Calculated properties

1. Ga diffusion in bulk Ru: RPBE (remark: the same calculation in r2SCAN missed its lab check) energy of the substitutional Ga above the most stable state of Ga there 0.00 eV, energy of the pair of substitutional Ga and a vacancy on Ru sites above the most stable state of Ga there 2.34 eV